DFT results

Task: estimate the hybrid DFT (HSE06) result for interstitial oxygen near the interface between amorphous HfO2 and the underlying amorphous In2O3 (host a-In2O3, depth from interface 1: 6.9 Å, bonded neighbors: 2 O at q = +2, 4 In at q = -2) (remark: one site in one model; its depth differs with its charge; this method missed its lab check).
Answer: isotropic part of the 17O hyperfine tensor at the atom with the largest spin, charge state -1 -39.9 MHz